DFT results

Co2 Ni1 Rh1 W2 (C2, monoclinic), (001) biaxial strain, ε = +1.6%
functional: r2SCAN meta-GGA
maximum distance from Co to its first-shell neighbors: 2.785 Å
strain along the (001) plane normal: -1.126 %